Q: What does HSE06 give for Ti2W [I4/mmm] (-1.5% biaxial strain in the (001) plane)?
A: The volume is 16.5 Å³/atom.

Q: What does PBEsol give for BaPtH4 [Immm]?
A: The energy of formation is -0.59 eV/atom.

Task: estimate the OFR2 result for SrPb2Bi [P4/mmm].
Answer: mean Fermi velocity 6.168 10⁵ m/s

Task: estimate the r2SCAN result for orthorhombic Ga3AlP2As2 [Pmm2] (at 1 GPa) (remark: without LO-TO splitting).
Answer: top optical phonon 434 cm-1

Q: What does HSE06 give for orthorhombic Y2Co4SiGeAs2 [Amm2]?
A: The calculated band gap is 0.00 eV.

Q: What does PBEsol give for BiCuO4 [Cmmm] (+1% biaxial strain in the (001) plane, other dimensions held)?
A: The density of states within about 0.2 eV of the Fermi level is 0.398 states/eV per atom, the energy relative to the unstrained cell is 2.396 meV/atom and the mean in-plane stress, positive in tension is 3.160 GPa.

Task: estimate the PBEsol result for AlB2As3 [I-4m2] (at 10 GPa).
Answer: volume 15.2 Å³/atom

Task: estimate the PET-MAD-S 1.6 (machine-learned potential) result for InGaBP3 [P63mc].
Answer: lowest optical phonon at the zone centre (negative if imaginary) 42.07 cm⁻¹

Task: estimate the MACE-MPA-0 (machine-learned potential) result for monoclinic NaGeH [P21/m] (on the lattice of NaSnH) (remark: without LO-TO splitting).
Answer: top optical phonon 1602 cm-1

Task: estimate the AM05 result for tetragonal ordered SnSe0.5S0.5 [I41/amd].
Answer: energy of formation -0.46 eV/atom

Q: What does HSE06 give for cubic ZrFe4Au [F-43m]?
A: The density of states within about 0.2 eV of the Fermi level is 0.526 states/eV per atom, the spin polarisation near the Fermi level is -7.49 % and the largest spin moment on one atom is 3.009 μB.

Q: What does PET-OMAD-S (machine-learned potential) give for SnGeSi6 [Pmm2]?
A: The lowest optical phonon at the zone centre (negative if imaginary) is 63.54 cm⁻¹.